{"formula": "BeZnTe2", "sg": "Cm", "case": "neutral Zn vacancy (site 1 of 2), 32-atom cell, from the pure elements", "xc": "DFT (r2SCAN)", "E_form [eV]": 2.59}
{"formula": "trigonal Au3 In1 Sc2", "sg": "P-3m1, no. 164", "case": "neutral antisite In on the Sc sublattice (next to 8 Au, 3 In and 3 Sc), supercell size: 36 atoms, reference: pure elements", "xc": "hybrid DFT (HSE06)", "remark": "doubtful: it includes the strain energy of another functional's geometry", "E_form [eV]": 1.69}
{"formula": "tetragonal Pb5 S3 Se2", "sg": "I4/mmm, no. 139", "case": "(110)-oriented surface, film 6.0 angstroms in thickness", "xc": "hybrid DFT (HSE06)", "calculated electronic band gap [eV]": 2.06}
{"formula": "cubic Au1 Pd2 Zn1", "sg": "Fm-3m, no. 225", "case": "(110)-oriented surface, film 11.0 angstroms in thickness", "xc": "r2SCAN+SOC", "calculated electronic band gap [eV]": 0.00}
{"formula": "Fe4Pt", "sg": "I4/m", "case": "Zn substituting for Pt, 1 in 5", "xc": "hybrid DFT (HSE06)", "remark": "doubtful: it includes the strain energy of another functional's geometry", "substitutional energy [eV]": 1.07}
{"formula": "rhombohedral S4 Se3 Zn7", "sg": "R3, no. 146", "case": "neutral S-site vacancy (site 2 of 2), supercell size: 28 atoms, reference: pure elements", "xc": "DFT-PBEsol", "E_form [eV]": 3.72}
{"formula": "monoclinic In3 Pd2 Sr2", "sg": "C2/m, no. 12", "case": "Sn-on-In substitution (4-fold site), site fraction 1/12", "xc": "DFT (r2SCAN)", "substitutional energy [eV]": -0.22}
{"formula": "trigonal Ge11 Si1", "sg": "P31m, no. 157", "case": "neutral Ge-site vacancy (site 2 of 5), 72 atoms per supercell", "xc": "GFN1-xTB (tight binding)", "calculated E_gap (HOMO-LUMO) [eV]": 0.000}
{"formula": "monoclinic Nb1 Rh5 Zr6", "sg": "C2/m, no. 12", "case": "Mn-on-Zr substitution (next to 2 Nb and 6 Rh), site fraction 1/12", "xc": "DFT-PBEsol", "N(E) within ~0.4 eV of E_F [states/eV per atom]": 0.758, "spin polarization near E_F [%]": 4.85, "total spin magnetic moment of the cell [Bohr magnetons]": 3.95, "largest atomic spin magnetic moment [Bohr magnetons]": 3.571}
{"formula": "hexagonal Ba7 S8 Sr1", "sg": "P-6m2, no. 187", "xc": "MACE-MPA-0 (machine-learned potential)", "polycrystalline shear modulus in the Voigt-Reuss-Hill approximation [GPa]": 20.10, "isotropic Young's modulus in the Voigt–Reuss–Hill (VRH) scheme [GPa]": 51.73, "maximum zone-centre phonon frequency ω_max of the modelled cell [cm⁻¹]": 225.5, "ΔE_mix vs. P63/mmc BaS and P63/mmc SrS [meV per atom]": 8.023, "Voigt-Reuss-Hill Poisson ratio ν_VRH": 0.287, "speed of sound (longitudinal, polycrystalline) [km s⁻¹]": 4.039}
{"formula": "HfZr2S6", "sg": "P-31m", "case": "sheet, 1 layer", "xc": "HSEsol", "calculated minimum vertical band gap [eV]": 2.493}
{"formula": "ScSb5Se6Te3", "sg": "Cm", "case": "sheet, 1 layer", "xc": "DFT (LDA)", "remark": "doubtful", "CBM depth below vacuum [eV]": 3.92}